Calculated properties

With vdW-DF-cx, we obtain for the (100) facet of tetragonal BaTiNiAs2 [I-4m2] (12.0 Å thick layer) a work function Φ of 3.5 eV.
Calculations on the (010) surface of Bi3TeSe3 [P21/m] (10.1 Å film) with r²SCAN+SOC yield a work function Φ of 4.5 eV.
Calculations on the (100) facet of tetragonal Zr4Ag3 [I4/mmm] (5.0 Å thick layer) with r²SCAN yield a work function Φ of 3.5 eV.
Calculations on the (010) facet of monoclinic Sc3AsTe2 [C2/c] (18.0 Å thick layer) with HSE06 yield a work function Φ of 3.3 eV.
Calculations on the (100) facet of tetragonal Co2PtNi [I4/mmm] (3.6 Å thick layer) with WC yield a work function Φ of 4.8 eV.
With PBEsol, we obtain for a (11-20)-oriented slab of SrLaZn2Si2 (around 8 Å in thickness, indices relative to the ordered structure's axes) a work function Φ of 3.4 eV.
With HSE06, we obtain for the (10-10) surface of MnNi3Zn2 [P-3m1] (10.4 Å film) (remark: doubtful) a work function Φ of 4.0 eV.
Calculations on the (110) facet of tetragonal Mg3TiNi4 [P4/mmm] (10.5 Å thick layer) with HISS yield a work function Φ of 4.0 eV.
With HSE06, we obtain for the (110) facet of tetragonal LaSc2Ni [P4/mmm] (9.2 Å thick layer) a work function Φ of 3.1 eV.
With HSE12s, we obtain for a (10-10)-oriented slab of BaCu2Al (ca. 7 Å thick, in the ordered crystal's own setting, outermost Cu sites occupied by Co) (remark: doubtful: the run may have ended in a false, metastable or unconverged electronic or spin state) a work function Φ of 3.2 eV.
Calculations on the (10-10) facet of hexagonal PdAu3 [P6_3/mmc] (9.8 Å thick layer) with PBEsol yield a work function Φ of 5.4 eV.
Calculations on a (110)-oriented slab of WIr (roughly 8 angstroms thick) with HSE06 yield a work function Φ of 4.5 eV.